{"compound": "Nb₂WCN₂", "space_group": "P3m1", "system": "phosphorus at the nitrogen position (next to 6 Nb), site fraction 1/8", "method": "DFT (PBEsol)", "substitution energy [eV]": 2.92}
{"compound": "β-WP₂", "system": "sulfur at the phosphorus position (4-fold site), site fraction 1/24", "method": "DFT (PBEsol)", "substitution energy [eV]": 0.29}
{"compound": "Ga₂S₂Te", "space_group": "I4₁md", "system": "tin at the gallium position, site fraction 1/12", "method": "SevenNet-l3i5+D3(BJ) (machine-learned potential)", "substitution energy [eV]": 0.85}
{"compound": "LaB4C2", "space_group": "Amm2", "system": "Cl substituting for C, 1 in 8", "method": "DFT (r2SCAN)", "remark": "doubtful: it includes the strain energy of another functional's geometry", "substitution energy [eV]": 0.61}
{"compound": "Ag2InGaTe4", "space_group": "I-4", "system": "Sn substituting for Ga, 1 in 5", "method": "PET-OMat-S (machine-learned potential)", "substitution energy [eV]": 0.73}
{"compound": "HfZrTiN₃", "space_group": "P3m1", "system": "carbon at the nitrogen position (next to 3 Hf and 3 Ti), site fraction 1/12", "method": "SevenNet-0 (machine-learned potential)", "substitution energy [eV]": 1.51}
{"compound": "TiMoS2Se2", "space_group": "P-6m2", "system": "Sc substituting for Ti, 1 in 4", "method": "DFT (LDA)", "remark": "doubtful: it includes the strain energy of another functional's geometry", "substitution energy [eV]": -0.11}
{"compound": "ScIn2GaO6", "space_group": "R3", "system": "Sn substituting for Ga, 1 in 4", "method": "DFT (PBE)", "substitution energy [eV]": 1.46}
{"compound": "In2GaAlO6", "space_group": "R3", "system": "Si substituting for Al, 1 in 4", "method": "DFT (LDA)", "remark": "doubtful: it includes the strain energy of another functional's geometry", "substitution energy [eV]": 2.07}
{"compound": "Li₄SrSe₂Br₂", "space_group": "P4/mmm", "system": "antimony at the selenium position, site fraction 1/8", "method": "DFT (PBEsol)", "substitution energy [eV]": 3.29}
{"compound": "Al₄P₂AsSb", "space_group": "R3m", "system": "selenium at the antimony position, site fraction 1/4", "method": "DFT (PBE)", "substitution energy [eV]": -0.69}
{"compound": "Mg₂Zn₄S₃Se₃", "space_group": "P3m1", "system": "gallium at the zinc position (site 2 of 4), site fraction 1/12", "method": "DFT (PBEsol)", "substitution energy [eV]": 1.27}
{"compound": "InAlAsSb", "space_group": "P3m1", "system": "Ge substituting for Sb, 1 in 9", "method": "MACE-MPA-0 (machine-learned potential)", "substitution energy [eV]": 0.38}
{"compound": "zinc-blende CuI", "system": "selenium at the iodine position, site fraction 1/16", "method": "DFT (PBE)", "substitution energy [eV]": 0.13}
{"compound": "TaNbO₅", "space_group": "Pmc2₁", "system": "fluorine at the oxygen position (next to 1 Nb and 2 Ta), site fraction 1/20", "method": "DFT (LDA)", "remark": "doubtful: it includes the strain energy of another functional's geometry", "substitution energy [eV]": -0.10}
{"compound": "PdNiGeSi", "space_group": "Pmn2₁", "system": "gallium at the germanium position, site fraction 1/8", "method": "DFT (PBEsol)", "substitution energy [eV]": -0.27}
{"compound": "HgZn₂S₃", "space_group": "P6₃mc", "system": "indium at the mercury position, site fraction 1/6", "method": "PBE+D3(BJ)", "remark": "doubtful: it includes the strain energy of another functional's geometry", "substitution energy [eV]": -0.18}
{"compound": "Si₃Ge", "space_group": "Imm2", "system": "carbon at the germanium position, site fraction 1/8", "method": "DFT (PBE)", "substitution energy [eV]": 1.76}
{"compound": "CsRbSb₂O₆", "space_group": "Fm3̄m", "system": "strontium at the rubidium position, site fraction 1/4", "method": "DFT (LDA)", "remark": "doubtful: it includes the strain energy of another functional's geometry", "substitution energy [eV]": -5.16}
{"compound": "BaSrTi₂O₆", "space_group": "Cm", "system": "calcium at the barium position, site fraction 1/4", "method": "DFT (PBE)", "remark": "doubtful: it includes the strain energy of another functional's geometry", "substitution energy [eV]": 0.00}
{"compound": "BaPtSi₃", "space_group": "I4mm", "system": "potassium at the barium position, site fraction 1/5", "method": "DFT (PBEsol)", "substitution energy [eV]": 1.95}
{"compound": "Y2TaNbO8", "space_group": "C2", "system": "La substituting for Y (site 2 of 2), 1 in 4", "method": "DFT (r2SCAN)", "remark": "doubtful", "substitution energy [eV]": 0.44}
{"compound": "GeSb₂Te₄", "system": "gallium at the germanium position in a sheet, site fraction 1/4", "method": "DFT (PBEsol)", "remark": "doubtful", "substitution energy [eV]": 0.06}
{"compound": "InGa₃Sb₄", "space_group": "R3m", "system": "selenium at the antimony position (site 2 of 4), site fraction 1/16", "method": "DFT (PBE)", "remark": "doubtful", "substitution energy [eV]": -0.22}